Compound  System  Theory  Remark  Mean ICOHP for Br-Ga pairs where the added Br binds to 1 Ga [eV]  avg. Br-Ga bond order from ICOBI, added Br on 1 Ga
hydroxylated β-Ga2O3(010), with 5.8 terminal OH and 5.8 bridging OH per nm², after replacing 8.7 OH per nm² by Br  1.37 nm² cell  r2SCAN+rVV10  a rebuilt layer, which a real surface needn't reach; from a provisional projection  -6.63  0.94
initially bare amorphous InGaZnO4, after adsorbing 3.4 HBr per nm²  1.16 nm² cell  r2SCAN+rVV10  a rebuilt layer, which a real surface needn't reach; from a provisional projection; one patch of a glass that a learned potential made  -6.78  0.94